HSE12s predicts that SiSSe (space group Cc) has a calculated minimum direct band gap of 3.898 eV.
HSE06 predicts that RbCdClBr2 (space group P21/m) ((001) plane strained biaxially by +0.75%) has a calculated minimum direct band gap of 4.302 eV.
M05 gives InGaAs2 (space group Cm) a calculated minimum direct band gap of 1.344 eV. As measured, Ga0.5In0.5As (alloy, F-43m) has a band gap of 0.81 eV.
HSE06+D3(BJ) predicts that ZrSn2S2Se4 (space group C2/m) (under an applied pressure of 0.5 GPa) has a calculated minimum direct band gap of 1.209 eV.
HSE06 gives Ag2SnGeBr6 (space group R3) (-3% strain applied along the [0001] axis) a calculated minimum direct band gap of 3.716 eV, a ΔE vs. the undeformed cell of 0.908 meV/atom and a uniaxial stress (tension positive) of -0.288 GPa.
HSE06 gives Sn2GeSi (space group R3m) ((0001) plane strained biaxially by -3%) a calculated minimum direct band gap of 0.657 eV.
r²SCAN predicts that SrSnSeTe (space group Pmm2) has a calculated minimum direct band gap of 0.776 eV.
PBEsol gives Cs5H3F2 (space group C2/m) ((001) plane strained biaxially by +1.2%) a calculated minimum direct band gap of 2.756 eV.